According to PBEsol, VWCN (R3m) has a bulk modulus B0 of 300 GPa. According to PET-OMAD-S (machine-learned potential), LaPdPb2 (P4/mmm) has a bulk modulus B0 of 64 GPa. At the PET-OMAD-S (machine-learned potential) level, ZrNbC2 (P4/mmm) shows a bulk modulus B0 of 248 GPa. At the PET-OMat-S (machine-learned potential) level, L12 ZrIr3 (Pm-3m) shows a bulk modulus B0 of 261 GPa. According to SevenNet-l3i5 (machine-learned potential), TaNbC (P3m1) has a bulk modulus B0 of 235 GPa. At the PBEsol level, 2H-AgAlO2 shows a bulk modulus B0 of 171 GPa. According to LDA, TiSiO4 (F-43m) has a bulk modulus B0 of 122 GPa. According to PBEsol, C49 ZrSi2 has a bulk modulus B0 of 135 GPa. According to PBEsol, TaNbC2 (P4/mmm) has a bulk modulus B0 of 334 GPa. At the PET-OMAD-S (machine-learned potential) level, K4IF3 (Pm-3m) shows a bulk modulus B0 of 20 GPa. In experiments on LaTe (Fm-3m), the bulk modulus is 60.6 GPa. At the PBEsol level, rock-salt LaTe (Fm-3m) shows a bulk modulus B0 of 62 GPa. According to PBEsol, LiAlO2 (I41/amd) has a bulk modulus B0 of 161 GPa. According to MACE-MPA-0 (machine-learned potential), δ-TiCu has a bulk modulus B0 of 114 GPa. According to PBEsol, NaTl-type LiCd (Fd-3m) has a bulk modulus B0 of 41 GPa. At the PBEsol level, TiSi3C4 (P-4m2) (+2% biaxial strain in the (001) plane) shows a bulk modulus B0 of 187 GPa. At the PBEsol level, ordered Sn0.25Ge0.75O2 (Immm) shows a bulk modulus B0 of 214 GPa.